First-principles data

| crystal | symmetry | method | formation energy from the elements [eV atom⁻¹] |
|---|---|---|---|
| Ni$_5$Ag | P4/mmm, #123 | r2SCAN | 0.14 |
| LiTlS | P3m1, #156 | r2SCAN | -0.89 |